Simulation summary

Formula; Symmetry; Functional; Result
CeCoPH; P4/nmm; r2SCAN; "Ce magnetic moment -0.73 μB; P magnetic moment 0.03 μB"
Sc2FeAg; P4/mmm; r2SCAN; "Sc magnetic moment -0.33 μB; Fe magnetic moment 2.23 μB"
EuCd2Sb2; P-3m1; r2SCAN+rVV10; Eu magnetic moment 6.90 μB
Ti3Co2Rh; P4/mmm; r2SCAN; "Co magnetic moment 1.49 μB; Rh magnetic moment 0.11 μB"
Li3TlU2Se6; C2/m; r2SCAN+rVV10; U magnetic moment 1.97 μB
TiTaFe2; P4/mmm; r2SCAN; "Ti magnetic moment -0.68 μB; Ta magnetic moment -0.39 μB; Fe magnetic moment 1.44 μB"
C14H15ClCuN2O7; P-1; r2SCAN+rVV10; "Cu magnetic moment 0.64 μB; Cl magnetic moment 0.08 μB"
K2BaAcF8; I-4m2; r2SCAN; F magnetic moment 0.13 μB